Relaxed structures from a DFT study of Li on Mg's site next to Ti on Mg's site in MgO (Fm-3m)

They can include metastable forms and reference structures, such as a clean host or a free molecule. Learned potentials proposed many of the starting structures, and made any amorphous part.

A periodic cell (LiMg78O80Ti, charge -1, net moment 2 μB), relaxed in DD-r2SCAN (33.3% exact exchange):
160
Lattice="4.1658 8.3316 -8.3316 8.3316 8.3316 4.1658 8.3316 -8.3316 4.1658" pbc="T T T"
Mg 4.164 8.3 -8.3
Li 4.195 6.279 -6.247
O 6.304 6.25 -6.247
Mg 8.329 6.25 -6.248
Mg 6.219 8.302 -6.247
O 10.414 12.497 -4.261
O 8.332 2.084 -4.165
Mg 10.417 2.079 -4.162
Mg 4.165 4.196 -4.183
O 6.254 4.164 -4.158
Mg 8.327 4.169 -4.167
O 10.412 4.167 -4.163
Mg 12.494 4.164 -4.164
Mg 6.217 6.248 -4.195
O 8.337 6.249 -4.159
Mg 10.412 6.249 -4.166
O 12.494 6.25 -4.162
O 6.25 8.334 -4.163
Mg 8.327 8.327 -4.171
O 10.415 8.329 -4.168
O 8.332 10.416 -4.165
Mg 10.418 10.422 -4.175
O 4.164 6.248 -4.11
Mg 12.497 12.528 -4.146
Mg 6.245 0.005 -2.082
O 8.32 0.011 -2.083
Mg 10.444 -0.017 -2.082
O 12.499 0.055 -2.082
O 2.082 2.075 -2.07
Mg 4.163 2.088 -2.082
O 6.248 2.083 -2.082
Mg 8.334 2.08 -2.083
O 10.409 2.09 -2.082
Mg 12.498 2.08 -2.082
O 14.585 2.088 -2.082
O 4.172 4.161 -2.065
Mg 6.245 4.17 -2.085
O 8.332 4.166 -2.081
Mg 10.412 4.164 -2.083
O 12.496 4.169 -2.083
Mg 14.581 4.164 -2.084
O 6.253 6.25 -2.076
Mg 8.324 6.249 -2.088
O 10.415 6.249 -2.081
Mg 12.498 6.248 -2.082
O 14.579 6.25 -2.083
Mg 6.241 8.326 -2.089
O 8.328 8.329 -2.083
Mg 10.412 8.325 -2.083
O 12.5 8.326 -2.082
Mg 14.586 8.331 -2.081
Mg 8.32 10.404 -2.084
O 10.408 10.371 -2.082
Mg 12.515 10.401 -2.082
O 14.591 10.404 -2.081
Mg 16.661 10.417 -2.081
O 12.543 12.433 -2.082
Ti 10.444 12.527 -2.082
Mg 14.563 12.528 -2.081
Mg 6.247 -2.084 0.002
O 8.325 -2.083 0.005
Mg 10.444 -2.083 -0.018
O 2.084 -0.001 0.001
Mg 4.16 -0.005 0.005
O 6.248 -0.002 -0.002
Mg 8.337 -0.002 -0.003
O 10.412 0.006 0.007
Mg 12.496 -0.031 -0.03
Mg 2.078 2.074 0.007
O 4.166 2.08 0.001
Mg 6.249 2.08 -0.002
O 8.332 2.082 -0.002
Mg 10.418 2.079 -0.002
O 12.497 2.089 0.005
Mg 14.575 2.079 -0.005
Mg 4.166 4.165 0.001
O 6.251 4.165 -0.003
Mg 8.335 4.165 -0.002
O 10.417 4.167 -0.003
Mg 12.496 4.164 0
O 14.577 4.167 -0.004
Mg 16.67 4.17 -0.009
O 8.334 6.25 -0.004
Mg 10.414 6.249 0.003
O 12.498 6.249 -0.001
Mg 14.58 6.248 -0.001
O 16.657 6.249 -0.006
Mg 18.776 6.249 0.019
Mg 6.249 6.253 -0.002
Mg 8.332 8.333 0.002
O 10.415 8.329 0.003
Mg 12.495 8.332 0.004
O 14.579 8.331 0
Mg 16.669 8.33 0.003
O 18.743 8.337 -0.006
Mg 10.418 10.422 0.011
O 12.497 10.408 0.006
Mg 14.578 10.42 -0.001
O 10.413 -4.166 0.097
O 4.172 -4.171 2.085
Mg 6.247 -4.167 2.086
O 8.322 -4.166 2.095
Mg 10.418 -4.162 2.102
O 6.249 -2.083 2.085
Mg 8.336 -2.083 2.081
O 10.407 -2.074 2.101
Mg 12.495 -2.083 2.084
O 4.171 0.005 2.084
Mg 6.248 0 2.081
O 8.331 0.001 2.083
Mg 10.418 -0.001 2.081
O 12.497 0.006 2.09
Mg 4.163 2.079 2.081
O 6.249 2.076 2.071
Mg 8.333 2.088 2.084
O 10.415 2.083 2.084
Mg 12.495 2.078 2.079
O 14.577 2.08 2.083
Mg 6.255 4.17 2.065
O 8.341 4.161 2.066
Mg 10.412 4.169 2.086
O 12.498 4.166 2.082
Mg 14.572 4.164 2.083
O 16.619 4.16 2.083
Mg 8.331 6.248 2.083
O 10.421 6.249 2.078
Mg 12.491 6.25 2.09
O 6.244 6.257 2.065
O 14.575 6.251 2.081
Mg 16.648 6.267 2.083
O 18.681 6.295 2.083
O 8.332 8.337 2.077
Mg 10.409 8.327 2.092
O 12.497 8.332 2.085
O 8.33 6.247 4.112
O 8.33 -6.243 4.164
O 10.411 -4.165 4.171
Mg 10.414 -2.079 4.168
O 12.496 -2.08 4.168
Mg 8.331 0.001 4.163
O 10.414 0.003 4.169
Mg 12.498 0.003 4.166
O 14.581 0.005 4.164
O 8.331 2.077 4.161
Mg 10.412 2.089 4.169
O 12.498 2.084 4.166
Mg 14.579 2.085 4.167
O 16.664 2.085 4.166
O 10.42 4.163 4.161
Mg 12.492 4.17 4.17
O 14.577 4.165 4.169
Mg 16.67 4.17 4.175
Mg 10.383 6.247 4.198
O 12.503 6.248 4.162
O 12.491 -4.166 6.238
O 12.498 0.001 6.248
O 14.579 2.083 6.249
Mg 12.505 -2.083 6.25
Mg 14.585 -0.002 6.252
Mg 16.664 2.079 6.257

A periodic cell (LiMg78O80Ti, charge +1), relaxed in r2SCAN:
160
Lattice="4.2038 8.4076 -8.4076 8.4076 8.4076 4.2038 8.4076 -8.4076 4.2038" pbc="T T T"
Mg 4.201 6.306 -6.31
O 6.314 6.318 -6.304
Mg 6.28 8.408 -6.338
O 10.515 8.408 -4.302
O 8.404 2.101 -4.202
Mg 10.507 2.095 -4.201
O 12.604 2.107 -4.201
Mg 4.203 4.199 -4.2
O 6.307 4.205 -4.207
Mg 8.402 4.199 -4.203
O 10.507 4.214 -4.217
O 4.204 6.308 -4.206
Mg 6.303 6.304 -4.206
O 8.418 6.313 -4.216
Mg 10.506 6.278 -4.172
O 6.318 8.408 -4.22
Mg 8.38 8.408 -4.163
Mg 12.632 8.408 -4.181
O 8.418 10.502 -4.216
Mg 10.506 10.537 -4.172
O 10.507 12.601 -4.217
O 12.604 14.708 -4.201
O 8.388 0 -2.089
Mg 10.51 0 -2.107
O 12.599 0 -2.095
O 2.1 2.105 -2.099
Mg 4.197 2.076 -2.076
O 6.306 2.089 -2.092
Mg 8.404 2.102 -2.104
O 10.502 2.102 -2.099
Mg 12.608 2.101 -2.106
O 14.722 2.089 -2.1
O 4.206 4.21 -2.105
Mg 6.301 4.208 -2.107
O 8.406 4.204 -2.102
Mg 10.508 4.199 -2.096
O 12.607 4.203 -2.104
Mg 14.707 4.208 -2.106
O 6.311 6.308 -2.105
Mg 8.404 6.301 -2.094
O 10.508 6.317 -2.11
Mg 12.613 6.302 -2.096
O 14.71 6.307 -2.107
Mg 16.811 6.313 -2.101
O 8.421 8.408 -2.109
Mg 10.51 8.408 -2.062
O 12.597 8.408 -2.114
Mg 14.715 8.408 -2.099
Mg 8.404 10.514 -2.094
O 10.508 10.499 -2.11
Mg 12.613 10.514 -2.096
O 14.71 10.508 -2.107
Mg 16.811 10.502 -2.101
Mg 10.508 12.616 -2.096
O 12.607 12.612 -2.104
Mg 14.707 12.608 -2.106
Li 4.117 0 -0.085
O 10.505 -4.202 0.002
Mg 6.273 -2.131 -0.039
O 8.394 -2.094 0.012
Mg 10.515 -2.108 -0.003
O 2.063 0 0.014
Mg 8.446 0 -0.027
O 10.5 0 0.014
Mg 12.616 0 -0.006
Mg 2.125 2.076 -0.005
O 4.214 2.15 0.012
Mg 6.273 2.131 -0.039
O 8.394 2.094 0.012
Mg 10.515 2.108 -0.003
O 12.611 2.1 -0.002
Mg 14.711 2.103 -0.002
Mg 4.197 4.211 -0.006
O 6.311 4.203 0.013
Mg 8.408 4.208 -0.001
O 10.505 4.203 0.002
Mg 12.611 4.208 0.004
O 14.715 4.203 -0.003
Mg 16.81 4.208 0
Mg 6.308 6.313 0
O 8.409 6.305 0.001
Mg 10.512 6.308 0.012
O 12.61 6.302 -0.004
Mg 14.707 6.307 -0.002
O 16.811 6.306 0.002
Mg 18.915 6.312 0.002
Mg 8.412 8.408 0.013
O 10.507 8.408 0.003
Mg 12.608 8.408 0.006
O 14.714 8.408 -0.01
Mg 16.81 8.408 -0.001
O 18.909 8.408 0.004
Mg 10.512 10.508 0.012
O 12.61 10.513 -0.004
Mg 14.707 10.509 -0.002
O 6.353 0 0.131
Ti 6.25 0 2.048
Mg 6.303 -4.251 2.101
O 4.216 -4.203 2.107
O 8.392 -4.193 2.103
Mg 10.517 -4.213 2.106
Mg 4.163 -2.131 2.071
Mg 8.439 -2.129 2.1
O 10.501 -2.089 2.101
Mg 12.617 -2.104 2.099
O 6.302 -1.992 2.1
O 8.308 0 2.109
Mg 10.546 0 2.103
O 12.618 0 2.098
Mg 14.711 0 2.106
O 6.302 1.992 2.1
Mg 4.163 2.131 2.071
Mg 8.439 2.129 2.1
O 10.501 2.089 2.101
Mg 12.617 2.104 2.099
O 14.718 2.1 2.099
O 4.216 4.203 2.107
O 8.392 4.193 2.103
Mg 10.517 4.213 2.106
O 12.613 4.197 2.099
Mg 14.708 4.2 2.097
O 16.813 4.204 2.102
Mg 6.303 4.251 2.101
O 6.304 6.312 2.103
Mg 8.413 6.316 2.108
O 10.507 6.303 2.105
Mg 12.604 6.331 2.128
O 14.713 6.318 2.112
Mg 16.812 6.306 2.1
O 18.909 6.306 2.105
O 8.404 8.408 2.102
Mg 10.533 8.408 2.13
O 12.622 8.408 2.068
Mg 14.68 8.408 2.077
O 4.333 0 2.15
Mg 8.413 -4.214 4.206
O 10.503 -4.197 4.204
O 8.393 -2.093 4.192
Mg 10.512 -2.105 4.206
O 12.611 -2.099 4.202
O 10.499 0 4.189
Mg 12.617 0 4.205
O 14.716 0 4.2
O 8.393 2.094 4.192
Mg 10.512 2.105 4.206
O 12.611 2.099 4.202
Mg 14.715 2.095 4.203
O 16.816 2.103 4.205
Mg 8.413 4.214 4.206
O 10.503 4.197 4.204
Mg 12.605 4.197 4.197
O 14.719 4.205 4.217
Mg 16.816 4.2 4.203
Mg 10.533 6.332 4.199
O 12.622 6.258 4.216
Mg 8.406 8.408 4.2
O 12.607 0 6.301
Mg 14.714 0 6.307
O 14.711 2.095 6.306
Mg 16.821 2.092 6.312

A periodic cell (LiMg78O80Ti, net moment 1 μB), relaxed in r2SCAN:
160
Lattice="4.2038 8.4076 -8.4076 8.4076 8.4076 4.2038 8.4076 -8.4076 4.2038" pbc="T T T"
Mg 4.208 8.378 -8.377
Li 4.277 6.346 -6.304
O 6.353 6.303 -6.304
Mg 8.405 6.308 -6.304
Mg 6.278 8.379 -6.305
O 8.409 2.099 -4.202
Mg 10.513 2.1 -4.199
O 2.105 4.205 -4.206
Mg 4.225 4.236 -4.208
O 6.307 4.202 -4.204
Mg 8.406 4.208 -4.205
O 10.511 4.205 -4.203
Mg 12.609 4.202 -4.201
O 4.198 6.302 -4.151
Mg 6.279 6.308 -4.23
O 8.414 6.309 -4.197
Mg 10.507 6.304 -4.203
O 12.609 6.308 -4.201
O 6.308 8.411 -4.201
Mg 8.401 8.404 -4.21
O 10.511 8.418 -4.194
O 8.414 10.516 -4.199
Mg 10.513 10.499 -4.232
O 12.607 10.51 -4.204
O 10.513 12.613 -4.201
Mg 6.301 0.005 -2.101
O 8.414 -0.008 -2.102
Mg 10.541 -0.007 -2.101
O 12.603 0.04 -2.101
O 2.102 2.106 -2.101
Mg 4.206 2.105 -2.099
O 6.308 2.1 -2.103
Mg 8.412 2.1 -2.103
O 10.504 2.105 -2.102
Mg 12.612 2.098 -2.101
O 14.718 2.106 -2.1
O 4.203 4.199 -2.095
Mg 6.307 4.208 -2.103
O 8.408 4.203 -2.102
Mg 10.508 4.202 -2.102
O 12.611 4.206 -2.101
Mg 14.71 4.202 -2.103
O 6.312 6.308 -2.097
Mg 8.403 6.305 -2.107
O 10.51 6.308 -2.101
Mg 12.61 6.304 -2.101
O 14.712 6.308 -2.101
O 8.417 8.42 -2.102
Mg 10.507 8.393 -2.102
O 12.603 8.416 -2.101
Mg 14.72 8.407 -2.101
Mg 8.382 10.502 -2.103
Mg 12.644 10.493 -2.101
O 14.718 10.509 -2.1
Mg 16.814 10.514 -2.099
O 10.505 10.585 -2.101
O 12.599 12.552 -2.101
Mg 14.704 12.643 -2.1
Ti 10.544 12.661 -2.101
Mg 6.299 -2.1 0.005
O 8.409 -2.107 0
Mg 10.541 -2.082 0.02
O 2.103 0.001 0
Mg 4.198 -0.003 0.005
O 6.308 0 -0.002
Mg 8.41 -0.001 -0.001
O 10.507 -0.01 -0.008
Mg 12.615 -0.03 -0.028
Mg 2.098 2.096 0.008
O 4.205 2.102 0.001
Mg 6.307 2.101 -0.003
O 8.409 2.098 -0.002
Mg 10.514 2.099 -0.003
O 12.61 2.105 0.005
Mg 14.704 2.096 -0.007
Mg 4.205 4.203 0.001
O 6.307 4.203 -0.002
Mg 8.411 4.203 -0.004
O 10.509 4.204 -0.001
Mg 12.607 4.202 0
O 14.713 4.205 0.002
Mg 16.801 4.206 -0.014
Mg 6.307 6.308 -0.003
O 8.41 6.309 -0.003
Mg 10.509 6.305 0
O 12.611 6.309 -0.001
Mg 14.708 6.307 -0.004
O 16.817 6.301 0
Mg 18.949 6.325 -0.019
Mg 8.405 8.409 0.002
O 10.509 8.418 -0.01
Mg 12.612 8.408 0.005
O 14.713 8.407 0.001
Mg 16.818 8.407 0.001
O 18.915 8.398 0.009
Mg 10.513 10.499 0.03
O 12.607 10.51 0.001
Mg 14.716 10.514 0.001
O 4.211 -4.208 2.104
Mg 6.302 -4.205 2.107
O 8.41 -4.203 2.102
Mg 10.514 -4.201 2.121
O 6.308 -2.1 2.105
Mg 8.407 -2.101 2.104
O 10.503 -2.104 2.111
Mg 12.617 -2.099 2.106
O 4.211 0.007 2.104
Mg 6.305 -0.001 2.098
O 8.408 0.001 2.102
Mg 10.514 0.002 2.104
O 12.609 0.005 2.108
Mg 14.706 -0.004 2.097
Mg 4.197 2.096 2.098
O 6.306 2.106 2.101
Mg 8.413 2.105 2.1
O 10.508 2.1 2.101
Mg 12.608 2.097 2.098
O 14.713 2.106 2.102
O 4.208 4.204 2.103
Mg 6.311 4.207 2.084
O 8.407 4.198 2.095
Mg 10.509 4.207 2.102
O 12.609 4.204 2.103
Mg 14.693 4.202 2.102
O 16.816 4.201 2.102
O 18.854 6.22 2.102
O 6.301 6.304 2.094
Mg 8.414 6.308 2.098
O 10.514 6.308 2.095
Mg 12.602 6.307 2.108
O 14.709 6.303 2.101
Mg 16.776 6.322 2.102
O 8.408 8.414 2.096
Mg 10.505 8.403 2.112
O 12.61 8.41 2.102
O 8.407 -6.302 4.201
O 10.509 -4.203 4.208
Mg 10.509 -2.1 4.207
O 12.611 -2.101 4.206
Mg 8.41 0.001 4.201
O 10.508 0.002 4.208
Mg 12.612 0.003 4.204
O 14.715 0.004 4.202
Mg 10.511 2.106 4.204
O 12.611 2.104 4.204
Mg 14.708 2.102 4.207
O 16.821 2.11 4.2
Mg 8.429 4.236 4.209
O 10.509 4.202 4.205
Mg 12.606 4.208 4.209
O 14.714 4.204 4.203
Mg 16.801 4.207 4.219
O 8.402 6.302 4.152
Mg 10.482 6.308 4.233
O 12.616 6.306 4.2
Mg 12.613 -2.1 6.305
O 12.614 0 6.307
Mg 14.718 0.002 6.305
O 14.714 2.1 6.307
Mg 16.813 2.097 6.316

A periodic cell (LiMg78O80Ti, charge -1, net moment 2 μB), relaxed in r2SCAN:
160
Lattice="4.2038 8.4076 -8.4076 8.4076 8.4076 4.2038 8.4076 -8.4076 4.2038" pbc="T T T"
Mg 4.202 8.375 -8.376
Li 4.231 6.334 -6.305
O 6.361 6.306 -6.304
Mg 8.405 6.307 -6.304
Mg 6.276 8.377 -6.304
O 10.509 12.611 -4.301
O 8.408 2.102 -4.203
Mg 10.513 2.097 -4.2
Mg 4.2 4.235 -4.223
O 6.31 4.202 -4.197
Mg 8.403 4.207 -4.205
O 10.507 4.205 -4.2
Mg 12.608 4.202 -4.202
Mg 6.273 6.305 -4.233
O 8.413 6.306 -4.197
Mg 10.507 6.306 -4.205
O 12.608 6.307 -4.2
O 6.307 8.41 -4.201
Mg 8.403 8.404 -4.209
O 10.51 8.406 -4.206
O 8.408 10.511 -4.203
Mg 10.513 10.52 -4.211
Mg 12.608 12.642 -4.183
O 4.202 6.305 -4.147
Mg 6.302 0.004 -2.101
O 8.397 0.009 -2.102
Mg 10.54 -0.018 -2.101
O 12.612 0.055 -2.101
O 2.101 2.094 -2.089
Mg 4.201 2.107 -2.101
O 6.305 2.102 -2.101
Mg 8.41 2.099 -2.103
O 10.504 2.109 -2.101
Mg 12.612 2.099 -2.101
O 14.719 2.107 -2.101
O 4.21 4.198 -2.083
Mg 6.301 4.208 -2.104
O 8.407 4.204 -2.101
Mg 10.507 4.202 -2.102
O 12.61 4.207 -2.102
Mg 14.715 4.202 -2.103
O 6.31 6.307 -2.095
Mg 8.4 6.306 -2.107
O 10.51 6.306 -2.1
Mg 12.612 6.306 -2.101
O 14.712 6.307 -2.102
Mg 6.298 8.403 -2.108
O 8.405 8.407 -2.102
Mg 10.507 8.401 -2.102
O 12.613 8.403 -2.101
Mg 14.718 8.408 -2.1
Mg 8.397 10.501 -2.103
O 10.503 10.47 -2.101
Mg 12.627 10.497 -2.101
O 14.723 10.501 -2.1
Mg 16.813 10.513 -2.1
O 12.651 12.548 -2.101
Ti 10.54 12.643 -2.101
Mg 14.695 12.642 -2.1
Mg 6.304 -2.103 0.002
O 8.401 -2.103 0.005
Mg 10.54 -2.105 -0.019
O 2.103 -0.001 0.001
Mg 4.198 -0.005 0.005
O 6.306 -0.002 -0.002
Mg 8.414 -0.003 -0.003
O 10.507 0.005 0.006
Mg 12.609 -0.032 -0.03
Mg 2.097 2.093 0.007
O 4.204 2.099 0.001
Mg 6.306 2.099 -0.002
O 8.408 2.1 -0.002
Mg 10.513 2.098 -0.002
O 12.611 2.108 0.006
Mg 14.709 2.098 -0.005
Mg 4.204 4.203 0.001
O 6.308 4.203 -0.003
Mg 8.411 4.203 -0.002
O 10.512 4.205 -0.003
Mg 12.61 4.202 0
O 14.711 4.205 -0.004
Mg 16.825 4.208 -0.007
Mg 6.306 6.31 -0.003
O 8.41 6.307 -0.004
Mg 10.509 6.306 0.003
O 12.612 6.306 -0.001
Mg 14.713 6.305 -0.001
O 16.809 6.305 -0.006
Mg 18.948 6.303 0.02
Mg 8.409 8.409 0.002
O 10.51 8.406 0.003
Mg 12.609 8.409 0.005
O 14.712 8.407 0
Mg 16.821 8.406 0.003
O 18.915 8.412 -0.005
Mg 10.513 10.52 0.009
O 12.61 10.504 0.006
Mg 14.711 10.516 -0.001
O 10.508 -4.204 0.099
O 4.21 -4.209 2.104
Mg 6.304 -4.205 2.104
O 8.398 -4.204 2.114
Mg 10.513 -4.2 2.122
O 6.306 -2.102 2.104
Mg 8.412 -2.102 2.1
O 10.502 -2.093 2.121
Mg 12.609 -2.102 2.103
O 4.209 0.005 2.103
Mg 6.305 0.001 2.1
O 8.407 0.001 2.102
Mg 10.513 -0.002 2.1
O 12.611 0.006 2.109
Mg 4.201 2.098 2.1
O 6.306 2.095 2.09
Mg 8.408 2.107 2.103
O 10.51 2.102 2.103
Mg 12.609 2.097 2.098
O 14.711 2.1 2.102
Mg 6.312 4.208 2.084
O 8.417 4.198 2.084
Mg 10.506 4.207 2.105
O 12.611 4.204 2.102
Mg 14.705 4.202 2.102
O 16.775 4.198 2.102
O 6.301 6.314 2.084
Mg 8.407 6.306 2.102
O 10.516 6.306 2.096
Mg 12.605 6.307 2.109
O 14.709 6.307 2.1
Mg 16.802 6.321 2.102
O 18.853 6.345 2.102
O 8.408 8.414 2.096
Mg 10.504 8.404 2.11
O 12.611 8.408 2.104
O 8.407 6.305 4.149
O 8.406 -6.3 4.202
O 10.506 -4.203 4.209
Mg 10.509 -2.098 4.206
O 12.61 -2.099 4.206
Mg 8.407 0.002 4.201
O 10.508 0.003 4.208
Mg 12.612 0.003 4.204
O 14.714 0.005 4.202
O 8.407 2.097 4.199
Mg 10.507 2.109 4.207
O 12.612 2.104 4.204
Mg 14.713 2.104 4.205
O 16.816 2.105 4.204
O 10.514 4.202 4.2
Mg 12.606 4.208 4.208
O 14.711 4.203 4.207
Mg 16.825 4.208 4.211
Mg 10.477 6.304 4.236
O 12.617 6.305 4.2
O 12.605 -4.204 6.295
Mg 12.619 -2.102 6.308
O 12.612 0.001 6.306
Mg 14.718 -0.002 6.309
O 14.713 2.102 6.306
Mg 16.817 2.098 6.314
